Simulation summary

N12 gives rhombohedral Sb3InTe6 [R-3m, No. 166] (R-3m ordering, 17% unlike pairs) (remark: doubtful: it includes the strain energy of another functional's geometry) an E_form of -0.13 eV/atom.
DFT-r2SCAN gives tetragonal CoRh6Ag [P4/mmm, No. 123] (remark: not the ground state; doubtful) an E_form of 0.16 eV/atom.
DFT-r2SCAN gives rhombohedral In2Ga2BAs5 [R3m, No. 160] an E_form of -0.16 eV/atom.
PET-MAD-S 1.6 (machine-learned potential) predicts that MgCd2Y3Au2Ag [Ama2] has an E_form of -0.64 eV/atom.
HSE06+D3(BJ) gives TiMoS2Te2 [P3m1] (remark: doubtful: it includes the strain energy of another functional's geometry) an E_form of -0.81 eV/atom.
optB88-vdW gives monoclinic LaZnGe2 [P2_1/m, No. 11] (remark: doubtful: it includes the strain energy of another functional's geometry) an E_form of -0.51 eV/atom.
rev-vdW-DF2 predicts that hexagonal TaWS4 [P-6m2, No. 187] has an E_form of -1.07 eV/atom.
MACE-MPA-0+D3(BJ) (machine-learned potential) predicts that rhombohedral NdAgSeTe [R-3m, No. 166] has an E_form of -1.09 eV/atom.
vdW-DF2 predicts that tetragonal MgAg2SnSe4 [I-42m, No. 121] has an E_form of -0.54 eV/atom.
DFT-PBEsol gives monoclinic ZnCd5Se3Te3 [Pm, No. 6] an E_form of -0.45 eV/atom.
optB88-vdW predicts that cubic Mg4Hf4Cu3AgAu4 [P-43m, No. 215] (remark: doubtful: it includes the strain energy of another functional's geometry) has an E_form of -0.38 eV/atom.
AM05 predicts that orthorhombic MgZn3STe3 [Amm2, No. 38] (remark: doubtful: it includes the strain energy of another functional's geometry) has an E_form of -0.50 eV/atom.
rMS-RPBEl gives TiAg2Al [P4/mmm] an E_form of -0.12 eV/atom.
BEEF-vdW gives trigonal TaMo4S6Se4 [P3m1, No. 156] (remark: doubtful: it includes the strain energy of another functional's geometry) an E_form of -0.59 eV/atom.
SCAN+rVV10 predicts that tetragonal RhPdP [P4/nmm, No. 129] has an E_form of -0.69 eV/atom.
PET-OMat-S (machine-learned potential) predicts that orthorhombic Ni5In2 [Cccm, No. 66] has an E_form of -0.08 eV/atom.
SCAN predicts that tetragonal GeSi5C6 [P-4m2, No. 115] (remark: doubtful: it includes the strain energy of another functional's geometry) has an E_form of -0.21 eV/atom.
PET-OMat-S (machine-learned potential) gives orthorhombic Al2STe2 [Imm2, No. 44] an E_form of -0.63 eV/atom.
DFT-HSE06 predicts that rhombohedral Ag3In2Sn3 [R-3m, No. 166] (remark: doubtful: it relaxed to a cell whose proportions differ from the given one's by over 8%) has an E_form of 0.09 eV/atom.
PBEsol+D3(BJ) gives tetragonal Li2CuPS4 [I-42m, No. 121] (remark: doubtful: it includes the strain energy of another functional's geometry) an E_form of -0.79 eV/atom.
DFT-r2SCAN predicts that BeHg2Zn2Se5 [R3m] has an E_form of -0.55 eV/atom.
DFT-PBEsol gives TaTiSi3C5 [Cm] an E_form of -0.03 eV/atom.
DFT-PBEsol gives rhombohedral HfTa2Si2C5 [R3m, No. 160] an E_form of 0.04 eV/atom.
DFT-PBEsol predicts that Sc2Ti2WAl3 [I-4m2] has an E_form of -0.30 eV/atom.